- cristobalite-type BAsO4 (space group I-4), +2.4% biaxial strain in the (110) plane, other dimensions held: DFT (r2SCAN) min. optical phonon freq. at Γ (imag. as negative) 196.8 cm⁻¹